[r2SCAN meta-GGA] α-GaN, Fe–N defect pair (Fe_Ga–N_i), charge -1, Cs symmetry, atom: the defect's N, with 1 N, 2 Ga and 1 Fe as neighbours: largest principal self-force constant with all other atoms frozen = 42.3 eV/Å², self-force constant along the middle principal axis with the rest of the lattice frozen = 15.4 eV/Å², smallest eigenvalue of the on-site force-constant matrix with all other atoms held fixed = 11.5 eV/Å²
[rev-vdW-DF2] solid C6H16F4N2Si (SMILES C[N+]1(C)CC[N+](C)(C)[Si-2]1(F)(F)(F)F), molecular crystal, space group P21, 2 formula units per primitive cell (remark: this method missed its lab check on differences between like compounds; this functional's sublimation energies depend on the pseudopotentials): sublimation energy at 0 K without ZPE = 129.1 kJ/mol, ΔH_sub(298 K) = 122.5 kJ/mol, crystal dissociation energy into unrelaxed monomers = 142.3 kJ/mol, energy change upon gas-phase geometry optimization of a molecule extracted from the crystal = -13.2 kJ/mol
[RPBE//r²SCAN+rVV10] Si(100)-(2×1):H with one H on each dimer atom, etch step (*Si)2(*SiH)SiH + MeOH(g) → (*Si)2(*SiH)Si(OCH3) + H2(g) (MeOH replacing H), 1.18 nm² cell (remark: r2SCAN+rVV10 missed its lab check on barriers): ΔE‡ relative to the adsorbed state = 1.58 eV, TS energy relative to separated reactants = 1.78 eV, reverse barrier from the adsorbed products = 2.05 eV, overall activation barrier including product desorption (maximum energy increase from any state to a subsequent one) = 1.78 eV
[DD-RSH-CAM] 3C-SiC [F-43m], Ga on C's site (remark: this method missed its lab check): charge-state transition level (2+/+) referenced to the VBM = 0.96 eV, charge-state transition level (2+/+) under the CBM = 1.49 eV, charge-state transition level (+/0) referenced to the VBM = 1.37 eV, charge-state transition level (+/0) under the CBM = 1.07 eV, charge-state transition level (0/-) referenced to the VBM = 1.84 eV, charge-state transition level (0/-) under the CBM = 0.61 eV; vs experiment: SiC (3C, F-43m): defect level above the valence band = 0.34 eV (for Ga, acceptor), defect level above the valence band = 0.344 eV (for Ga, 300 K, acceptor)